compound  symmetry  method  root-mean-square displacement of Sb along one axis at 298 K by r2SCAN with dispersion forces [Å]
Al2GaSb3  Cc  r²SCAN+rVV10, harmonic  0.097